First-principles data

DD-PBE0 on HSE06 geometries predicts that a vacancy–vacancy defect pair (VO–VO) in hexagonal germania (charge +1, spin 1/2, about C1 symmetry, nucleus: Ge with 2 O at 1.78 Å and 1 Ge at 2.56 Å, with the most spin) (remark: this charge is never the stable one) has a nuclear quadrupole coupling constant C_Q of ⁷³Ge of 32.6 MHz and a Voronoi spin population of the atom of 0.513 electrons.